{"compound": "Mn2Ga2S5", "space_group": "P-3m1", "method": "r2SCAN+rVV10", "volumetric mass density [g/cm3]": 3.83, "energy above the convex hull of competing phases [meV/atom]": 15, "atomisation energy per atom [eV atom⁻¹]": 4.10, "experimental value": "density = 3.73 g/cm³ (trigonal)"}
{"compound": "MgPd2(013)", "space_group": "Pnma", "method": "r2SCAN", "electron work function [eV]": 4.39}
{"compound": "SiSeS", "space_group": "P21/c", "system": "antimony substituting for selenium", "method": "r2SCAN+rVV10, against HSE06's band edges", "donor transition level below the conduction band minimum [eV]": 2.41, "acceptor level above the VBM [eV]": 2.41, "deepest defect transition level, from the nearer of the VBM and CBM [eV]": 1.29}
{"compound": "Sn15VTe16", "space_group": "Im-3m", "method": "r2SCAN+rVV10", "remark": "the magnetic order is undecided", "maximum local magnetic moment [μB]": 2.72, "Js [T]": 0.04, "absolute spin polarisation at the Fermi level [%]": 47, "energetic preference for ferromagnetism over the lowest-lying alternative ordering [meV per magnetic atom]": -1}